amorphous Si3N4 with 4.3 NH2 and 4.3 NH per nm², reaction Si(NCO)4 → SiC4N4O4* (in which the surface's Si-N bond parts), 1.16 nm² cell, gas at 10 Pa by transition-state theory on optB88-vdW//r2SCAN+rVV10 (remark: r2SCAN+rVV10 missed its lab check on sticking probabilities; its edge-sharing tetrahedra may be unusually reactive; one patch of a glass that a learned potential made; the adsorbed and transition states count from slightly different forms of the surface; the product can fall back, so it assumes a further step that takes 1 s; the reference surface relaxed to a lower form; the slab has a lower form; the surface rearranged as it relaxed; with estimated vibrations) -> log10(r_net / s⁻¹) per site at 150 °C, competing reactions neglected -1.6, log10(r_net / s⁻¹) per site at 250 °C, competing reactions neglected -2.1, log10(r_net / s⁻¹) per site at 350 °C, competing reactions neglected -2.6, log10(r_net / s⁻¹) per site at 450 °C, competing reactions neglected -4.2
bare (0001) face of ruthenium, reaction Ru(tmm)(CO)3 → C7H5O3Ru* + H* (by C-H scission; Ru(tmm)(CO)3 = tricarbonyl(trimethylenemethane)ruthenium) at a full inhibitor layer of butyltrihydroxysilane (bound by Si(nBu)(OH)3 → SiC4H11O3* + ½ H2; 5.1 per nm²), 1.57 nm² supercell by r2SCAN+rVV10 (remark: not checked against measurements; from a constrained structure, not a true saddle; the inhibitors move aside, over an unknown barrier) -> saddle-point energy relative to the isolated reactants 3.39 eV, transition-state energy relative to the adsorbed state 3.81 eV, change in transition-state energy due to the inhibitor (inhibited − uninhibited, most favorable site on each) 7.03 eV
bare (110) face of molybdenum, reaction [C4H9S]* + Si(OH)(OtBu)3 → OH* + [C4H9S]Si(OtBu)3 (Si(OH)(OtBu)3 = tris(tert-butoxy)(hydroxy)silane) at a full inhibitor layer of butanethiol (bound by BuSH → C4H9S* + ½ H2; 5.9 per nm²), less one molecule per cell,, lateral cell area 1.54 nm², under 10 Pa of gas by transition-state theory on optB88-vdW//r2SCAN+rVV10 (remark: not checked against measurements; a surface atom is drawn up, over an unknown barrier; from a constrained structure, not a true saddle; the final products' energy is unknown; with estimated vibrations) -> log10(r_net / s⁻¹) per site at 150 °C, competing reactions neglected -80.6, log10(r_net / s⁻¹) per site at 250 °C, competing reactions neglected -65.9, log10(r_net / s⁻¹) per site at 350 °C, competing reactions neglected -55.9
clean a-Al₂O₃ surface, reaction [C6H6N]* + Ru(tmm)(CO)3 → [C6H6N]Ru(tmm)(CO)2* + CO (Ru(tmm)(CO)3 = tricarbonyl(trimethylenemethane)ruthenium) at a full inhibitor layer of aniline (bound by aniline → C6H6N* + H*; 2.7 per nm²), lateral cell area 1.11 nm², under 10 Pa of gas by transition-state theory on HSE06-D3(BJ)//r2SCAN+rVV10 (remark: not checked against measurements; an unconfirmed saddle; one patch of a glass that a learned potential made; with estimated vibrations) -> Arrhenius activation energy of the reaction from the adsorbed state at 250 °C 2.25 eV, log10[k(250 °C)/s⁻¹] for the adsorbed precursor state reacting -7.5, log10 of the rate constant of the reverse reaction in s⁻¹ at 250 °C 6.1, decadic logarithm of the reaction probability per incident molecule at 250 °C -15.8
bare W(110), reaction [C6H5N]H* + Zr(NMe2)4 → [C6H5N]Zr(NMe2)3* + HNMe2 (Zr(NMe2)4 = tetrakis(dimethylamido)zirconium) at a full inhibitor layer of aniline (bound by aniline → C6H6N* + ½ H2; 2.7 per nm²), 1.48 nm² cell, gas at 10 Pa by transition-state theory on r2SCAN+rVV10 (remark: not checked against measurements; with estimated vibrations) -> Arrhenius activation energy of the reaction from the adsorbed state at 250 °C 0.68 eV, log10 of the prefactor of the reaction from the adsorbed state in s⁻¹ at 250 °C 8.0, log10[k(250 °C)/s⁻¹] for the adsorbed precursor state reacting 1.4, log10 of the rate constant of the reverse reaction in s⁻¹ at 250 °C 3.5, decadic logarithm of the reaction probability per incident molecule at 250 °C -8.9
a-SiO₂ in the dried state (surface concentration of free OH: 1.4/nm²) with Si sites that are strained and exposed, bis(cyclopentadienyl)ruthenium adsorbed, lateral cell area 1.45 nm², under 10 Pa of gas by transition-state theory on optB88-vdW//r2SCAN+rVV10 (remark: not checked against measurements; one patch of a glass that a learned potential made; the slab has a lower form) -> log10(equilibrium coverage) of the molecularly adsorbed species at 250 °C, as a fraction of sites and with reactions neglected -4.3
bare Cu(111), reaction C8H20NSi* + H2O → SiMe2(nBu)(NMe2) + OH* at a full inhibitor layer of butyl(dimethylamino)dimethylsilane (bound by SiMe2(nBu)(NMe2) → SiC8H20N* + ½ H2; 1.3 per nm²), 1.48 nm² cell, gas at 10 Pa by transition-state theory on rev-vdW-DF2//r2SCAN+rVV10 (remark: r2SCAN+rVV10 missed its lab check on layers' densities and losses) -> Arrhenius activation energy of the reaction from the adsorbed state at 250 °C 1.09 eV, log10[k(250 °C)/s⁻¹] for the adsorbed precursor state reacting -0.1, log10 of the rate constant of the reverse reaction in s⁻¹ at 250 °C -1.7, Arrhenius desorption energy E_des of the gaseous product, T = 250 °C 0.93 eV, log10[k_des(product) (s⁻¹)] at 250 °C 9.5, decadic logarithm of the reaction probability per incident molecule at 250 °C -11.2
TiN(111) surface with 1 ML of NH at the lattice positions of the next N layer, reaction N-H* + MoF6 → N-MoF5* + HF, lateral cell area 0.93 nm², under 10 Pa of gas by transition-state theory on rev-vdW-DF2//r2SCAN+rVV10 (remark: this method missed its lab check on sticking probabilities; crowded by its periodic images; the adsorbed molecule is an ion) -> Arrhenius activation energy of the reaction from the adsorbed state at 250 °C 1.67 eV, log10[k(250 °C)/s⁻¹] for the adsorbed precursor state reacting -5.3